When LaYO3 in C2/m is calculated with r2SCAN (remark: doubtful: the cell and its end members may not have kept one structure), the La2O3–Y2O3 mixing energy (P-3m1 endmembers as reference) is 28.33 meV atom⁻¹.